First-principles data

a free-standing (001) film of 6 cation layers cut from polar orthorhombic (Pca21) HfO2, polar axis c, with 1 H2O taken up on each face per 26 Å² cell, faces named by its polarization as cut / PBEsol on r2SCAN+rVV10 geometries (remark: the same calculation in r2SCAN+rVV10 missed its lab check; the film left that phase as it relaxed, and what it became depends on the search; rough, as the bare film leaves this phase) / mean H₂O uptake energy per molecule, relative to the adsorbate-free film (negative if downhill): -1.392 eV
slab model of the tetragonal ZrO₂ (100) surface (P42/nmc, free-standing, 8 cation layers), top and bottom surfaces each with 1 × (3 O removed, 2 N put in their place) per 37 Å² in-plane cell, indices in the 3.6 × 3.6 × 5.2 Å basis / r2SCAN on r2SCAN+rVV10 geometries (remark: not checked against measurements; it may have no barrier to the lower form; rough, as the bare film leaves this phase; only metastable) / reaction energy per 3 O replaced by 2 N in the bare film, consuming NH₃ and releasing H₂O (negative if favorable): 4.966 eV